Simulation summary

Heusler UNi2In, +1.2% (001) biaxial strain by PBEsol → softest optical mode frequency at q = 0 (negative if unstable) -44.22 cm^-1
Pd3InSn2 (space group #191) by MACE-MPA-0 (machine-learned potential) → softest optical mode frequency at q = 0 (negative if unstable) 42.05 cm^-1
YCuTe2 (space group #164) by PBEsol → softest optical mode frequency at q = 0 (negative if unstable) 64.91 cm^-1
Cd3Zn3S2Se4 (space group #8) by Stillinger-Weber (force field) → softest optical mode frequency at q = 0 (negative if unstable) 74.24 cm^-1
Sc3HfZn4 (space group P4/mmm) by PBEsol → softest optical mode frequency at q = 0 (negative if unstable) 70.78 cm^-1
MnNi2Bi3S6 (space group #12) by PBEsol → softest optical mode frequency at q = 0 (negative if unstable) 31.22 cm^-1
cadmium bromide, 2D slab, uniaxial strain ε_yy = +2%, y in-plane and ⊥ shortest lattice vector by r2SCAN → softest optical mode frequency at q = 0 (negative if unstable) 73.87 cm^-1
FeCo3Ag (space group Cmcm) by PET-OMat-S (machine-learned potential) → softest optical mode frequency at q = 0 (negative if unstable) 102.5 cm^-1
CaCu2Al (space group R-3m) by HSE12s → softest optical mode frequency at q = 0 (negative if unstable) 113.2 cm^-1
C6H8N2O2 (space group #14), P = 4 GPa by HSE06+D3(BJ) → softest optical mode frequency at q = 0 (negative if unstable) 71.21 cm^-1
Tl2CrF6 (space group #164) by PBEsol → softest optical mode frequency at q = 0 (negative if unstable) 34.89 cm^-1
CsVCl6 (space group #216) by HISS → softest optical mode frequency at q = 0 (negative if unstable) 34.87 cm^-1
Ga2GeN (space group #194) by MACE-MPA-0 (machine-learned potential) → softest optical mode frequency at q = 0 (negative if unstable) -95.19 cm^-1
CsNaI2O6 (space group #6) by MACE-MPA-0+D3(BJ) (machine-learned potential) → softest optical mode frequency at q = 0 (negative if unstable) 56.37 cm^-1
MgHg2ZnTe4 (space group #25) by PET-OMAD-S (machine-learned potential) → softest optical mode frequency at q = 0 (negative if unstable) 20.60 cm^-1
KMnBiCl6 (space group #149) by PBEsol → softest optical mode frequency at q = 0 (negative if unstable) 28.83 cm^-1
Ca2LaRuO6 (space group C2/m) by SevenNet-0 (machine-learned potential) → softest optical mode frequency at q = 0 (negative if unstable) 76.47 cm^-1
Rh3Cu2 (space group #166) by HSE06 → softest optical mode frequency at q = 0 (negative if unstable) 80.50 cm^-1
SiGe3C (space group Imm2) by MACE-MPA-0 (machine-learned potential) → softest optical mode frequency at q = 0 (negative if unstable) 68.24 cm^-1
Zr4RhMn (space group #97) by PET-OMat-S (machine-learned potential) → softest optical mode frequency at q = 0 (negative if unstable) 83.67 cm^-1
Ba2AgIn2O6 (space group #12) by SevenNet-l3i5 (machine-learned potential) → softest optical mode frequency at q = 0 (negative if unstable) 29.48 cm^-1
Zr5N4 (space group #87) by MACE-MPA-0 (machine-learned potential) → softest optical mode frequency at q = 0 (negative if unstable) 138.4 cm^-1
Ir7Al (space group I4/mmm) by SevenNet-l3i5 (machine-learned potential) → softest optical mode frequency at q = 0 (negative if unstable) 81.68 cm^-1
V6N (space group #162) by SevenNet-l3i5 (machine-learned potential) → softest optical mode frequency at q = 0 (negative if unstable) -50.52 cm^-1
Ca2Co2O5 (space group #123) by MACE-MPA-0 (machine-learned potential) (remark: not the ground state) → softest optical mode frequency at q = 0 (negative if unstable) -103.2 cm^-1
Sc2GeTe4 (space group #227) by SevenNet-0 (machine-learned potential) → softest optical mode frequency at q = 0 (negative if unstable) 29.39 cm^-1
Sc2AsSe (space group Pmmn) by PET-MAD-S 1.6 (machine-learned potential) → softest optical mode frequency at q = 0 (negative if unstable) 84.49 cm^-1
EuCu2Ga2 (space group #129) by MACE-MPA-0 (machine-learned potential) → softest optical mode frequency at q = 0 (negative if unstable) 36.66 cm^-1
Hf3Rh2PdAl3 (space group #189) by PET-OMat-S (machine-learned potential) → softest optical mode frequency at q = 0 (negative if unstable) 86.55 cm^-1
Cu4Ag2Al9 (space group #12) by PET-MAD-S 1.6 (machine-learned potential) → softest optical mode frequency at q = 0 (negative if unstable) 79.36 cm^-1
NbWNi2Rh2 (space group #44) by SevenNet-l3i5 (machine-learned potential) → softest optical mode frequency at q = 0 (negative if unstable) -84.66 cm^-1
La5Ag4Si (space group #123) by PET-OMAD-S (machine-learned potential) → softest optical mode frequency at q = 0 (negative if unstable) 28.49 cm^-1